Computed values

We ran PBEsol on HgLi2Se4Si [I-42m, no. 121] and found that its B0 is 38 GPa.
We ran MACE-MPA-0 (machine-learned potential) on Mg4IrCuGe2 [P-6m2] and found that its B0 is 79 GPa.
We ran SevenNet-l3i5 (machine-learned potential) on Cd5OSe4 [I-4m2, no. 119] and found that its B0 is 51 GPa.
When HfSSe3Sn [P3m1, no. 156] is calculated with PET-OMat-S+D3(BJ) (machine-learned potential), the B0 is 38 GPa.
When Al3Nb2Ru [P63/mmc, no. 194] is calculated with PBEsol, the B0 is 178 GPa.
When MgCoNi2C [P4/mmm] is calculated with r2SCAN, the B0 is 198 GPa.
We ran AFQMC on zincblende magnesium telluride and found that its B0 is 40 GPa.
When AuHNaPS4 [P1, no. 1] is calculated with PBEsol, the B0 is 10 GPa.